DFT results

LAK on r2SCAN geometries gives an In atom (neighbours O at 2.08, 2.09, 2.15 and 2.17 Å; nearest metal Zn at 3.35 Å; 2.25 Å from the defect) at an O vacancy (charge +1; the missing O was bonded to 2 In and 2 Zn; nearest metals Zn at 1.7 Å, In at 2.3 Å, In at 2.8 Å, Zn at 3.1 Å and Ga at 3.1 Å) in amorphous multicomponent oxide with In, Ga and Zn cations in a mole ratio of 1:1:2 (remark: a learned potential made the glass; it may ionize in a larger cell; this form is never the stable one in HSE06) a s-projected atomic spin population (PAW sphere) of 0.004 electrons, an α minus β p-electron population in the atom's PAW sphere of 0.000 electrons and a n_d↑ − n_d↓ in the atom's PAW sphere of 0.000 electrons.

HISS predicts that V_O + H + F near the a-SiO2/a-InGaZnO4 interface (model 2) (5.7 Å deep in a-SiO2, measured from interface 1) (remark: one site in one model; shallow levels aren't counted) has a stable charge state across the a-InGaZnO4 band gap of 0.00 e.